First-principles data

| Formula | Symmetry | Case | Theory | Remark | Surface energy [J/m2] |
|---|---|---|---|---|---|
| Zr3Fe2Cu | P4/mmm | (101) surface, 8.9 Å film | hybrid DFT (HSE06) | doubtful: it includes the strain energy of another functional's geometry | 2.4 |
| RhIrTa(10-10) surface | P6_3/mmc | 15.2 Å thin film | rMS-RPBEl | doubtful: it includes the strain energy of another functional's geometry | 2.5 |
| GaCuMg4(001) surface | C2/c | 4.8 Å thin film | DFT (LDA) | doubtful: it includes the strain energy of another functional's geometry | 1.1 |
| RhGaO4 | I41md | (110) surface, 11.2 Å film | HISS | doubtful: it includes the strain energy of another functional's geometry | 1.4 |
| Pt6Ba2GeAs(10-10) surface | R-3m | 7.7 Å thin film | DFT-PBEsol | - | 1.1 |
| MoNaKO2F4(100) surface | P4/nmm | 12.0 Å thin film | HISS | doubtful: it includes the strain energy of another functional's geometry | 0.1 |
| ordered Ga0.4Al0.6P0.6Sb0.4(100) surface | Imm2 | 8.1 Å thin film | hybrid DFT (HSE06) | - | 0.7 |
| Zr6CN2 | P-31m | (10-10) surface, 4.9 Å film | hybrid DFT (HSE06) | doubtful: it includes the strain energy of another functional's geometry | 2.0 |
| ZnInNO | Pmc21 | (010) surface, 11.6 Å film | hybrid DFT (HSE06) | - | 1.7 |
| scheelite LuNbO4 | I41/a | (001) surface, 5.4 Å film | hybrid DFT (HSE06) | - | 0.8 |
| AlYSi2(10-11) surface | P-3m1 | 13.5 Å thin film | DFT-PBEsol | - | 1.5 |
| CsRh2As2 | I4/mmm | (101) surface, 11.5 Å film | DFT-PBEsol | - | 0.9 |